Computed values

Mg₃Y₃Zn₂Al (P31m), neutral Al-on-Mg antisite, 27 atoms per supercell; rev-vdW-DF2; DOS near E_F (about ±0.4 eV) 0.659 states/eV per atom
Zr6InBi (Pm-3); optPBE-vdW; DOS near E_F (about ±0.4 eV) 1.286 states/eV per atom